Simulation summary

At the r²SCAN level, Y8AlSb3Te4 (R-3m) shows a mass per unit volume of 5.655 g/cm^3, a nearest-neighbor distance averaged over all atoms of 3.035 Å, an a of 8.738 Å, a lattice constant c of 21.50 Å and an average nearest-neighbor distance at the 6-coordinate Al site of 2.961 Å.

According to PBEsol, BaCdSeTe (R3m) has a formation energy from the elements of -1.1 eV atom⁻¹.

At the GLLB-SC level, CuAu-I In₀.₅Al₀.₅As (at 2 GPa) shows an average electron effective mass of 0.10 m₀.

According to PBEsol, monoclinic Ba₃Ag₂Sb₄ (barium silver antimonide) (C2/m, monoclinic) has a calculated bandgap of 0.0 eV.

According to DD-RSH-CAM, davemaoite (CaSiO₃) (Pm-3m, cubic) ([001] axis strained uniaxially by -4.5%) has a calculated direct gap Eg,dir of 8.713 eV.

At the SevenNet-l3i5 (machine-learned potential) level, hexagonal BaHfAs₂ (barium hafnium arsenide) (P6₃/mmc, hexagonal) shows a bulk modulus K of 69 GPa.

At the CHGNet 0.3.0 (machine-learned potential) level, cubic ordered Zr₀.₅Ti₀.₅Ta₆W (Fm-3, cubic) ([110] axis strained uniaxially by +2%) shows a V/N of 19 Å3/atom.

According to MACE-MPA-0 (machine-learned potential), YbGaO3 (Pnma) has a bulk modulus K of 133 GPa.

At the PET-OMat-S (machine-learned potential) level, FeNi9Zn2 (P4/mmm) shows a formation energy from the elements of -0.1 eV atom⁻¹.

At the PBEsol level, AgZrNO (P4/mmm) (at 5 GPa) shows a near-Fermi-level density of states (DOS, window half-width ≈ 0.2 eV) of 0.221 states/eV per atom and a mean Fermi speed of 6.533 10⁵ m/s.

According to B3PW91, orthorhombic PbZn₃Se₃Te (Imm2, orthorhombic) has a calculated direct gap Eg,dir of 2.096 eV.

According to HSE06+D3, triclinic C₆H₄F₈N₂O₆ (P-1, triclinic) ([100] axis strained uniaxially by -1%) has a calculated direct gap Eg,dir of 6.421 eV.

According to PBEsol, orthorhombic Cr-Au compound Cr₃Au₅ (Cmmm, orthorhombic) ((001)-plane biaxial strain: -3%) (remark: not the ground state) has a net spin moment of 1.5 μB/atom.

According to rev-vdW-DF2, CdIn2S4 (R3m) (on the lattice of ZnIn2S4) has a calculated bandgap of 0.0 eV. When unstrained CdIn2S4 (spinel, Fd-3m) is measured, the band gap is 2.3 eV.

At the PET-OMat-S (machine-learned potential) level, V4TiC5 (R-3m) shows a formation energy from the elements of -0.6 eV atom⁻¹.

At the r²SCAN level, rhombohedral AlLuO₃ (aluminum lutetium oxide) (R-3c, rhombohedral) shows a formation energy from the elements of -3.4 eV atom⁻¹.

According to HSE06, Y4Ag4Se3STe4 (Pm) has a min. Se–1NN distance of 2.762 Å and a largest Se–ligand distance in the first coordination shell of 3.397 Å.

At the r²SCAN level, Nb5W2 (R-3m) shows a V/N of 17 Å3/atom.

At the PBEsol level, MnGaGe (P4/nmm) (+2.4% biaxial strain in the (001) plane) shows a V/N of 15 Å3/atom.

According to r²SCAN, tetragonal Ir-Rh-In compound IrRh₆In (P4/mmm, tetragonal) has an elastic stiffness constant C44 of 142.3 GPa, an isotropic Poisson ratio (VRH) of 0.281, a polycrystalline longitudinal elastic wave velocity vl of 5.647 km/s, a transverse elastic wave velocity in the polycrystal of 3.115 km/s and a Debye temperature (elastic) of 424.3 K.

According to HSE06, tetragonal AgGaS₂ ((110)-plane biaxial strain: +1.6%) has a calculated bandgap of 2.2 eV. As measured, unstrained AgGaS2 (chalcopyrite, I-42d) has a band gap of 2.7 eV (298 K).

At the r²SCAN level, tetragonal Hf-Mo compound Hf₈Mo (I4/mmm, tetragonal) shows a lowest optical-branch frequency at the BZ center (negative for an imaginary mode) of -54.96 1/cm.

At the MACE-MPA-0 (machine-learned potential) level, rhombohedral CdCr₂VO₆ (cadmium chromium vanadium oxide) (R3, rhombohedral) ([11-20] axis strained uniaxially by +3%) shows a V/N of 11 Å3/atom.

According to HSE06, hexagonal MnNiGe (manganese nickel germanide) (P6₃/mmc, hexagonal) has a net spin moment of 1.3 μB/atom.